Calculated properties

At the HSE06 (relaxed in HSE06) + transition-state theory with r2SCAN prefactors level, H interstitial in low-density amorphous InGaZnO4 (5.24 g/cm³) (168-atom supercell, sample 6) (remark: a learned potential made the glass; the activation energy is too high, to judge by measurements) shows an activation energy for defect diffusion (charge +1, 100–400 °C) of 1.44 eV and a lg(D_0 / cm² s⁻¹), charge state +1, Arrhenius fit over 100–400 °C of -1.5.